Simulation summary

When the aqueous conversion of [Sr(C4H4O6)(H2O)7] (capped square antiprismatic, singlet, ligand bound by 2 carboxyl O, protonated at alcohol O ×2) to [Sr(C4H4O6)(H2O)6] (dodecahedral, singlet, ligand bound by 2 carboxyl O, protonated at alcohol O ×2) (balanced by liquid water; ligand, in any protonation state: L-tartrate) is calculated with ωB97M-V/SMD//B3LYP-D4 with no outer waters (remark: not checked against measurements), the standard Gibbs energy change (ΔG°, 25 °C) is -11.3 kJ mol⁻¹.
When the 30° Shockley partial dislocation on the basal plane in hexagonal gallium nitride [P6_3mc] (Burgers vector 1/3⟨1-100⟩, line along ⟨11-20⟩, glide plane (0001), core structure: Ga core: glide set, with its core atoms paired along the line; N core: glide set, unreconstructed, dipole array with cores 15 Å apart) is calculated with HSE06 on r²SCAN geometries (remark: this method missed its lab check; the cell has little or no gap, so it may not be converged; may be wrong, to judge by measurements), the HOMO position above bulk Ev, both cores considered, bulk bandgap 3.21 eV is 1.38 eV and the lowest unoccupied state above the bulk valence band maximum, over both dislocation cores, for a bulk band gap of 3.21 eV is 1.73 eV.
We ran harmonic transition-state theory on optB88-vdW//rev-vdW-DF2 on the surface reaction SiHCH3(a) → SiCH3(a) + H(a) on the Si termination of hexagonal MoSi2(10-11) (remark: the same calculation in rev-vdW-DF2 missed its lab check on barriers; no saddle was found on the path) and found that its base-10 logarithm of the forward reaction rate constant in s⁻¹ at 200 °C is 12.9, its base-10 logarithm of the forward reaction rate constant in s⁻¹ at 300 °C is 13.1, its base-10 logarithm of the forward reaction rate constant in s⁻¹ at 400 °C is 13.1 and its log10 of the reverse rate constant in s⁻¹ at 300 °C, per site at unit coverages is 8.7.
When the reaction NMe2* + H* → HNMe2 (ligand's removal by adsorbed hydrogen; following HNMe2 → NMe2* + H*) on clean iridium (111) surface (surface cell area 1.02 nm²) is calculated with transition-state theory on r²SCAN+rVV10 (remark: not checked against measurements; the products lie above the transition state), the log₁₀ of the first-order rate constant for barrier crossing at 100 °C, in s⁻¹ is 3.4, the log₁₀ of the first-order rate constant for barrier crossing at 200 °C, in s⁻¹ is 5.5, the log₁₀ of the first-order rate constant for barrier crossing at 300 °C, in s⁻¹ is 6.9 and the log₁₀ of the first-order rate constant for barrier crossing at 400 °C, in s⁻¹ is 7.9.
When the dipolar dissociation (DD) channel e⁻ + CuF(OH) → [OH]⁻ + [CuF]⁺ + e⁻ (gas phase) is calculated with r²SCAN-D4//ωB97X-D3(BJ) (remark: not checked against measurements), the thermochemical reaction threshold ΔE(0 K) is 11.98 eV.
When the gas-phase reaction NbF5(NH3) → NbF5 + NH3 is calculated with ωB97M(2)//PBE0-D3(BJ) (remark: not checked against measurements), the enthalpy of bond dissociation at 298 K is 118.2 kJ mol⁻¹.
When the gas-phase reaction MoHF4 → MoF3 + HF is calculated with PBE0-D3(BJ), the absolute wavenumber of the transition state's imaginary normal mode is 1066 1/cm, the interatomic distance between molybdenum and hydrogen in the transition state, for the bond that breaks is 1.786 angstrom, the interatomic distance between molybdenum and fluorine in the transition state, for the bond that breaks is 2.102 angstrom and the forming F-H bond length in the transition state is 1.183 angstrom.
When the etch step *WO2Cl + *Cl → WO2Cl2(g) (the W is an adatom, and takes Cl from the terrace) on W(110) with 3.5 Cl/nm² on the terrace (surface unit cell of 1.13 nm²) is calculated with r²SCAN+rVV10, the r(W-Cl) at the TS, bond formed is 3.07 angstrom, the W–Cl separation at the saddle point (shortest of 3 bonds broken in the reaction) is 2.42 angstrom, the length of the longest of 3 scissile W-Cl bonds in the transition-state geometry is 3.43 angstrom and the lower bound on the imaginary frequency of the transition state is 91 1/cm.
We ran DFT (PBEsol) on monoclinic HfO2, space group P21/c, doped with boron (6.25% of cation sites) and containing 1.56% compensating oxygen vacancies (unstressed, disorder represented by a single Hf30B2O63 quasirandom cell) (remark: not checked against measurements) and found that its average high-frequency dielectric constant ε∞ is 4.78.
When an In atom (neighbours O at 2.08, 2.08, 2.13, 2.15 and 2.52 Å; nearest metal Ga at 3.14 Å; 2.33 Å from the defect) at an O vacancy (charge +1; the missing O was bonded to 2 In and 1 Ga; nearest metals Ga at 1.7 Å, In at 2.3 Å, In at 2.3 Å, Ga at 3.3 Å and Zn at 3.3 Å) in amorphous InGaZnO4 of low density (4.75 g/cm³) is calculated with r2SCAN meta-GGA (remark: not checked against measurements; a learned potential made the glass; this method's Ga and In couplings were 30 to 70% too small in two measured radicals; the isotropic part lacks core polarization; this form is never the stable one in HSE06), the Fermi contact term for ¹¹⁵In is 373 MHz, the smallest-magnitude eigenvalue of the In-115 hyperfine matrix is 366 MHz, the intermediate-magnitude principal value of the ¹¹⁵In hyperfine tensor is 368 MHz and the largest-magnitude eigenvalue of the In-115 hyperfine matrix is 383 MHz.
When F-43m InP containing 6.1×10²⁰ cm⁻³ of Te_P defects (3.12% of P sites) (ordered neutral dopants, r2SCAN+rVV10 lattice parameters of the pristine host, spin-orbit coupling neglected) is calculated with TASK on r²SCAN geometries (remark: not checked against measurements), the root-mean-square matrix element for electron scattering by dopants, multiplied by the cell volume, at wavevector transfer 0.93 Å⁻¹ and 0.90 eV from the band edge is 56 eV Å³.
When rutile-type TiO2 with 2 Y on the Ti sublattice and 2 Cl on the O sublattice per 8-formula-unit cell (lowest arrangement found, stress-free, space group Imma) is calculated with DD-PBE0 on r²SCAN+rVV10 geometries (remark: not checked against measurements), the calculated E_gap is 3.55 eV.
When an O atom (bonded to 4 In; 3.18 Å from the defect) at interstitial H (charge -1; as H on metal; nearest metals In at 1.8 Å, In at 2.0 Å, In at 3.1 Å, In at 3.4 Å and In at 3.4 Å) in In2O3 with an amorphous structure is calculated with HSE06 on r²SCAN geometries (remark: such values missed their lab check; a learned potential made the glass; usually not the lowest form at this charge; includes a lasting rearrangement of the glass), the C_Q(¹⁷O) is 2.26 MHz.
We ran RPBE//rev-vdW-DF2 on NO adlayer on the Si-terminated CoSi2 (111) facet (1.12 nm² surface supercell) (remark: not checked against measurements; at best metastable in rev-vdW-DF2; a forced packing, past saturation) and found that its integral adsorption energy per adsorbate at 12.6 nm⁻² (negative if bound) is -0.55 eV.
We ran ωB97M-V//r²SCAN+rVV10 on the reaction Mg* + 2 Cl* + C2H6(g) → Mg vacancy + MgCl(C2H5)(g) + HCl(g) at a top Mg atom (originally bonded to 5 Cl) on MgCl2(10-14) (1.56 nm² cell) (remark: r2SCAN+rVV10 missed its lab check on which materials etch) and found that its energy of the overall reaction per atom removed is 5.73 eV.
We ran B3LYP-D4/C-PCM with no outer waters on the aqueous [Ru(C2O4)(H2O)4]⁺ ion (octahedral, doublet, ligand bound by 2 carboxyl O; ligand, in any protonation state: oxalate) and found that its highest ν_harm is 3794 1/cm.
When the reaction AlEt3 → C6H14Al* + H* (by C-H scission; AlEt3 = triethylaluminium) on Cu(111) (clean surface) (0.88 nm² surface unit cell) is calculated with r²SCAN+rVV10 (remark: this method missed its lab check on barriers; crowded by its periodic images), the Ea from the adsorbed state is 0.97 eV and the apparent barrier (transition state vs. separated reactants) is -0.47 eV.
We ran PBE0-D3(BJ)/SMD//B3LYP-D4 with no outer waters on the equilibrium [SnCl4(H2O)2](aq) + Cl⁻(aq) ⇌ [SnCl5(H2O)]⁻(aq) + H2O (remark: the same calculation in ωB97M-V/SMD missed its lab check; the method's mean absolute error on like measurements is 8.8 log units) and found that its log K for binding at 25 °C is 11.2.
When the reaction PH3(g) + H* → PH2* + H2(g) (exchange with a surface group; the two bonds swap partners) at a surface Si atom on H-covered Si(001)-2×1 (2.36 nm² cell) is calculated with HSE06-D3(BJ)//r²SCAN+rVV10 (remark: not checked against measurements), the activation barrier from the adsorbed state is 2.17 eV, the apparent activation energy (TS relative to the separated reactants) is 1.86 eV, the reverse activation barrier measured from the adsorbed final state is 2.27 eV and the energetic span δE, max(Ej − Ei) with state j after state i, desorption included is 2.17 eV.
When [SbCl3(OH)]⁻(aq) (seesaw, S = 0) is calculated with B3LYP-D4/C-PCM with no outer waters, the shortest Sb–Cl bond distance is 2.466 angstrom, the longest bonded Sb–Cl distance is 2.678 angstrom and the Sb–OH bond length is 2.016 angstrom.
We ran LAK on r²SCAN geometries on an O atom (bonded to 3 Ga at 1.82 to 1.86 Å) in Ga2O3 with an amorphous structure (pristine, quenched model 3) (remark: such values missed their lab check; a learned potential made the glass) and found that its C_Q(¹⁷O) is 4.47 MHz.
We ran r²SCAN + transition-state theory on an H-occupied O vacancy in amorphous In-Zn oxide with In:Zn = 2:1 (site-averaged) (remark: a learned potential made the glass; not checked against measurements; in r2SCAN it would probably ionise first at some sites) and found that its log₁₀ Γ (Γ in s⁻¹), minimum-barrier hop from metal-bonded H to hydroxyl, charge +1, T = 100 °C is -1.4, its log₁₀ Γ (Γ in s⁻¹), minimum-barrier hop from metal-bonded H to hydroxyl, charge +1, T = 250 °C is 2.7 and its log₁₀ Γ (Γ in s⁻¹), minimum-barrier hop from metal-bonded H to hydroxyl, charge +1, T = 400 °C is 5.1.
We ran transition-state theory on rev-vdW-DF2//r²SCAN+rVV10 on the reaction O-H* + WCl5 → O-WCl4* + HCl at a full inhibitor layer of acetylacetone (enol) (bound by Hacac + OH* → C5H7O2* + H2O; 3.6 per nm²), less one molecule per cell, on amorphous Al2O3 with 7.2 OH/nm² (10 Pa gas pressure, 1.11 nm² cell) (remark: not checked against measurements; a product has no bond to the surface, and might desorb; a surface atom is drawn up, over an unknown barrier; from a constrained structure, not a true saddle; one patch of a glass that a learned potential made; the slab has a lower form; the top may be a constrained point on the way into the layer; with estimated vibrations) and found that its log10 of the rate constant of the reverse reaction in s⁻¹ at 400 °C is 2.5.
We ran scalar-relativistic LDA on an isolated neutral H–Cs atom pair (lowest-lying state found, measured from the free-atom dissociation limit) (remark: not checked against measurements) and found that its energy relative to the separated atoms at R = 2 Å is -1.606 eV.
When a surface Ru atom (bonded to 9 Ru, and to C of the adsorbate; level with the adsorbate-free surface's top heavy atom; one of 3 alike) beside intact adsorbed CH3 on bare Ru(0001) slab (0.99 nm⁻² coverage) is calculated with r²SCAN ΔSCF on r²SCAN+rVV10 geometries, the Fermi-referenced Ru 3d5/2 XPS binding energy calibrated to a single measured peak is 279.77 eV, the XPS chemical shift of Ru 3d5/2 from the substrate component is -0.22 eV, the initial-state contribution to the Ru 3d5/2 core-level shift relative to the substrate peak is -0.17 eV and the Ru 3d5/2 final-state shift vs. the substrate line is -0.05 eV.
We ran PBEsol in Quantum ESPRESSO on r²SCAN+rVV10 geometries on a metal-ferroelectric-metal stack of (001)-oriented Pca2_1 HfO2 and Si-terminated NiSi2(001) at zero bias (8 cation layers, fluorite (C1) NiSi2 pseudomorphic to the film, single ferroelectric domain, abrupt junctions, P relative to centrosymmetric cubic fluorite) (remark: the same calculation in HSE06 missed its lab check; the electrode is strained by up to 6.7%; an electrode reconstructed) and found that its EC − EF at the interface that the polarisation points away from is 1.56 eV, its Schottky barrier for electrons ΦBn (P toward the contact) is 1.38 eV, its hole Schottky barrier height with polarization pointing away from the interface is 2.82 eV and its hole Schottky barrier height with polarization pointing toward the interface is 3.01 eV.
When the gas-phase dissociative ionization e⁻ + ZnEt(OH) → Zn(OH) + C2H5⁺ + 2 e⁻ is calculated with ωB97M-V//ωB97X-D3(BJ) (remark: not checked against measurements), the thermochemical reaction threshold ΔE(0 K) is 10.98 eV.
We ran PBEsol on r²SCAN+rVV10 geometries on a free-standing (-111) slab of monoclinic (P21/c) HfO2 with 3 cation layers (double-sided H2O adsorption, 4 per side per 44 Å² cell) (remark: the same calculation in r2SCAN+rVV10 missed its lab check) and found that its surface formation energy (mean of both faces, relative to the crystal and free H2O at 0 K) is -0.52 J/m² and its total-energy change on adsorption per H2O added to the pristine slab (negative if stabilizing) is -1.154 eV.
When a La-on-Sr substitution in cubic perovskite strontium titanate (at the chemical-potential limit giving the lowest formation energy, Δμ(La) = -3.52 eV, Δμ(Sr) = -2.71 eV (elemental references)) is calculated with r²SCAN with HSE06 band edges (remark: not checked against measurements), the E_f(q = +1, EF = E_VBM) is -3.39 eV and the formation energy with the Fermi level at midgap is -1.72 eV.
We ran ωB97M-V//r²SCAN+rVV10 on the etch step (*CH2)(*O)2SiF + HCl(g) → (*O)2SiClF + *CH3 (HCl breaking the Si-C back bond; CH2 in place of one of the site's O neighbours) on hydroxylated α-cristobalite SiO2(101) surface with a single-silanol density of 4.9 OH/nm² (surface unit cell of 1.63 nm²) (remark: r2SCAN+rVV10 missed its lab check on barriers) and found that its intrinsic activation energy (relative to the adsorbed reactant) is 2.48 eV, its energy of the transition state relative to the isolated reactants is 2.05 eV and its Ea,rev is 1.83 eV.
When the reaction CCHCHCHCO* → CCHCHCHC* + O* on Ni(111) is calculated with rev-vdW-DF2 (remark: not checked against measurements), the ΔE_rxn (species adsorbed separately) is -0.65 eV.
When gaseous Zr(OH)2 (name: dihydroxozirconium) is calculated with ωB97M-V without VV10//ωB97X-D3(BJ) (remark: a ground state's spin is unsure), the molecular dipole moment is 1.08 D.